First-principles data

the Σ59 (553)[1-10] symmetric tilt grain boundary in bcc Mo was studied in PBEsol + Landauer transport (remark: the same calculation in r2SCAN missed its lab check), where its specific resistance equals 0.902 fΩ m², its mean electron reflection probability equals 52.9 % and its Landauer conductance per area equals 0.5860 ×10¹⁵ S/m². A Zn atom (bonded to 4 O; 3.08 Å from the defect) at interstitial H (charge +1; as a hydroxyl; nearest metals Ga at 2.3 Å, In at 2.6 Å, Ga at 2.6 Å, Zn at 2.7 Å and Ga at 2.9 Å) in amorphous InGaZnO4 (a-InGaZnO4) was studied in LAK on r2SCAN geometries (remark: such values missed their lab check; a learned potential made the glass), where its quadrupole coupling C_Q of ⁶⁷Zn equals 20.5 MHz.